First-principles data

When an Y-on-Si substitution (Y$_\text{Si}$) in 4H-SiC (4H structure, k site of the Si sublattice, defect charge -1, phonon-carrier scattering excluded, isotropic average) is calculated with r²SCAN + T-matrix and Boltzmann transport (remark: this method missed its lab check on dopants that give free carriers; the defect's scattering is probably a little low), the lattice thermal conductivity at 300 K (1e17 defects/cm³) is 423 W/(m K), the lattice thermal conductivity at 300 K (1e18 defects/cm³) is 391 W/(m K), the lattice thermal conductivity at 300 K (1e19 defects/cm³) is 303 W/(m K) and the lattice thermal conductivity at 300 K (1e20 defects/cm³) is 158 W/(m K).